- RbGaPH (space group P3m1), (11-20) surface, 5.9 Å film: HSE06 electron affinity 1.86 eV
- ErPdAsP (space group P4/nmm): PBEsol+SOC net moment 0.57 μB per atom
- (11-20)-oriented BaMgCu2 surface (space group P63/mmc), film thickness 9.0 Å: PET-MAD-S 1.6 (machine-learned potential) surface energy 0.70 J/m²
- Ga2Al2NP3 (space group P3m1), neutral N-on-Al antisite (next to 4 P), 32-atom cell: r2SCAN (remark: doubtful) net spin moment of the cell 0.124 μB, largest spin moment on one atom 0.016 μB
- Ti4C2PSe (space group P-6m2), neutral C-site vacancy, periodic cell with 32 atoms: r2SCAN mean outward shift of the defect site's first shell of neighbours 0.089 Å, largest shift of a host atom 0.092 Å
- ordered Sn0.8Ge0.2SSe (space group Cm): LDA (remark: doubtful: it includes the strain energy of another functional's geometry) energy of formation -0.37 eV per atom
- (11-20)-oriented CaCu2Si surface (space group R-3m), film thickness 8.1 Å: MS0 work function 3.81 eV
- Ni2VPO7 (space group Cm), neutral O vacancy (site 3 of 5), 33-atom cell: r2SCAN calculated widest gap near the Fermi level 1.164 eV, calculated gap between filled and empty levels 1.164 eV
- ordered Sn0.75Ge0.25O2 (space group Cm), neutral Sn-site vacancy (site 1 of 3), periodic cell with 36 atoms: r²SCAN+D3(BJ) net spin moment of the cell 4 μB, largest spin moment on one atom 0.843 μB
- ScBiTe3, nanosheet: PBEsol (remark: doubtful) ionization potential 5.82 eV
- Nb3WMo6 (space group P21/m): optB88-vdW density of states within about 0.4 eV of the Fermi level 0.541 states/eV per atom
- Cu3Au3Ag2In6Sn2 (space group Fmm2): r2SCAN energy of formation -0.04 eV per atom
- (11-20)-oriented ZrNb2MoN4 surface (space group P3m1), film thickness 7.5 Å: optPBE-vdW calculated band gap 0.00 eV
- CoPd8 (space group I4/mmm), neutral Pd-site vacancy (next to 1 Co and 11 Pd), periodic cell with 27 atoms: r2SCAN mean outward shift of the defect site's first shell of neighbours -0.034 Å, largest shift of a host atom 0.064 Å
- WSTe, Sb substituting for Te in a sheet, 1 in 12: r²SCAN+rVV10 (remark: doubtful) work function 5.13 eV
- (101)-oriented scheelite lanthanum orthoniobate surface, film thickness 4.9 Å: r²SCAN+rVV10+SOC (remark: doubtful: it includes the strain energy of another functional's geometry) surface energy 1.12 J/m²
- RbNaO (space group P4/nmm): HSE06 lattice constant a 4.066 Å, lattice constant c 6.549 Å, density 3.818 g/cm³, mean distance to the nearest neighbour 2.580 Å, shortest distance between two atoms 2.399 Å [measured: a = 4.093, c = 6.531 Å (anti-PbFCl)]
- Ga2Sn2Bi (space group I4/mmm), (101) surface, 7.5 Å film: TASK (remark: doubtful) work function 3.73 eV
- (001)-oriented LiCrGe2O6 surface (space group C2/c), film thickness 10.2 Å: HSE06 surface energy 1.21 J/m²
- (11-20)-oriented MnFe2Ni surface (space group P-6m2), film thickness 4.9 Å: HSE06 density of states within about 0.2 eV of the Fermi level 0.245 states/eV per atom, spin polarisation near the Fermi level 5.87 %, largest spin moment on one atom 4.163 μB
- (001)-oriented EuIrSn2 surface (space group Cmcm), film thickness 15.0 Å: HSE06 density of states within about 0.2 eV of the Fermi level 0.388 states/eV per atom, spin polarisation near the Fermi level 8.17 %, largest spin moment on one atom 6.939 μB
- (100)-oriented GaAl2P2Sb surface (space group I-4m2), film thickness 4.0 Å: r2SCAN ionization potential 5.03 eV
- VPt2S4Te2 (space group C2/m): HSE06+D3(BJ) largest spin moment on one atom 1.779 μB
- ordered CaCuAs0.5Sb0.5 (space group P-6m2), neutral Cu-site vacancy (next to 3 As), 24-atom cell, chemical potentials of the pure elements: r²SCAN+SOC defect formation energy -0.07 eV
- (11-20)-oriented ordered ScTe0.5Se0.5 surface (space group R-3m), film thickness 13.8 Å: r²SCAN+D3(BJ) work function 3.20 eV
- (10-10)-oriented Y3Pt2AgIn3 surface (space group P-62m), film thickness 20.0 Å: MACE-MPA-0 (machine-learned potential) surface energy 1.13 J/m²
- (010)-oriented La4N2O3 surface (space group C2/m), film thickness 5.5 Å: LDA ionization potential 3.14 eV
- chromium diarsenide (CrAs2) (space group Pnn2), neutral As-site vacancy, periodic cell with 36 atoms: PBEsol (remark: doubtful: the moment doesn't fit the electron count, so bands are partly filled on this k-mesh) net spin moment of the cell 0.852 μB, largest spin moment on one atom 2.331 μB
- (100)-oriented ZrIrP surface (space group Pnma), film thickness 13.0 Å: r²SCAN+SOC (remark: doubtful: it includes the strain energy of another functional's geometry) surface energy 2.45 J/m²
- W4NiIr5Co6 (space group P1), closely spaced impurity pair: r2SCAN (remark: doubtful: the reference from which the result counts may be unsound) interaction energy of the pair (negative for attraction) 0.159 eV
- GaAl5P3As3 (space group Pm), neutral Ga antisite on the Al site (site 2 of 5), periodic cell with 24 atoms: r2SCAN mean outward shift of the defect site's first shell of neighbours 0.003 Å, largest shift of a host atom 0.006 Å
- lutetium(III) phosphate (LuPO4) (space group I41/a), (001)-oriented surface, film thickness 5.5 Å: HLE16 electron affinity 2.97 eV